First-principles data

monoclinic ordered NiGe0.25Si0.75 in Pm
functional: GFN1-xTB (tight binding)
remark: doubtful: it relaxed to a cell whose proportions differ from the given one's by over 8%
atomic volume: 14 Å³ per atom

tetragonal Al2FeCrGe2 in P-4m2, +3% biaxial strain parallel to (100), zero out-of-plane strain
functional: PET-OMat-S (machine-learned potential)
E_strain: 21.73 meV per atom
direction-averaged in-plane stress σip (positive for tension): 7.069 GPa

CdZn3S4 in P3m1, +1.6% uniaxial strain along [0001]
functional: GGA-PBE
atomic volume: 22 Å³ per atom

tetragonal SnHfO4 in P-4m2
functional: MACE-MPA-0 (machine-learned potential)
minimum optical phonon frequency ω_min at the Γ point (imaginary modes negative): -52.55 1/cm